First-principles data

CoPt4 (10-11) surface [#166], 7.1 Å thin film | PBEsol | magnetization M: 0.55 μB per atom
Ag3Ba2PdSb4 [#115], Cd on the Ag site (Cd(Ag)) (4-fold site), 1-in-12 replacement | rev-vdW-DF2 (remark: doubtful: it includes the strain energy of another functional's geometry) | substitutional energy: -0.02 eV
ZrTiSe4 [P2/m], Ta substituting for Ti, 1 in 4 | LAK | DOS within ~0.4 eV of E_F: 0.326 states/eV per atom
Bi2Pb2S5 [#164] | HSE06 | computed bandgap: 1.30 eV
Hf2S3Se3Zr [#157], 2D sheet, 2 monolayers | HSE06+D3 | effective mass of electrons: 0.41 m0
GeRu5Ti4 [#123] | r2SCAN | computed bandgap: 0.00 eV
Ga2N3Ti5 [#166] | PET-OMat-S (machine-learned potential) | enthalpy of formation: -1.34 eV/atom
AgCl6LiPb2 [#146], Br on the Cl site (Br(Cl)) (site 2 of 2), 1-in-18 replacement | HSE06 | computed largest energy gap near the Fermi level: 4.530 eV | computed gap between the highest occupied and lowest unoccupied levels: 4.530 eV